DFT results

crystal	system	functional	remark	result	observed
La,Y-codoped polar orthorhombic (Pca2_1) ZrO2 with La on 3.12% and Y on 3.12% of the cation sites and compensating vacancies on 1.56% of the O sites	cell and ions relaxed to zero stress, single Zr30LaYO63 SQS cell	r2SCAN+rVV10	not checked against measurements	computed energy gap (counting any defect levels) 3.81 eV	-
a bilayer of α-In2Se3 (fourfold side down) on α-In2Se3 (fourfold side up) in AcBbA BaAcB stacking	sites lettered from the bottom, anions in capitals	rev-vdW-DF2	not checked against measurements	computed energy gap 0.47 eV	-
wurtzite AlN with Sc on 25% of the cation sites, with the dopants confined to every second basal plane	stress-free, Al36Sc12N48 cell, uniform polarization reversal through the layered hexagonal structure	HSE06 on r2SCAN+rVV10 geometries	-	computed energy gap (at the transition state) 3.67 eV	-
polar orthorhombic (Pca21) ZrO2 with Ce on 12.5% of the cation sites, with the dopants filling adjacent cation planes in turn, normal to the polar phase's c axis	stress-free, Zr28Ce4O64 cell, lowest unconstrained path found for polarization reversal in 32 formula units	HSE06 on r2SCAN+rVV10 geometries	-	computed energy gap (at the transition state) 3.93 eV	-
tetragonal (P42/nmc) HfO2 with Sn on 12.5% of the cation sites	stress-free, one quasi-random Hf28Sn4O64 cell	HSE06 on r2SCAN+rVV10 geometries	not checked against measurements; the tetragonal cell is distorted, and is tetragonal only on average	computed energy gap (counting any defect levels) 5.56 eV	-
beta′-molybdenum(VI) oxide	-	rev-vdW-DF2	on a k-mesh that can miss the band edges	computed energy gap 1.67 eV	MoO3 (Pnma): band gap 2.9 eV (direct)
Mg-Hf co-doped wurtzite AlN with 12.5% Mg and 12.5% Hf on the cation sites	cell and ions relaxed to zero stress, single Al36Mg6Hf6N48 SQS cell	r2SCAN+rVV10	the same calculation in HSE06 missed its lab check	computed energy gap (counting any defect levels) 2.49 eV	-
perovskite SrTiO3 with 1 Y for Ti and 1 Ta for Ti in 8 formula units	lowest arrangement found, stress-free, space group P1	DD-PBE0 on r2SCAN+rVV10 geometries	not checked against measurements	computed energy gap 3.80 eV	-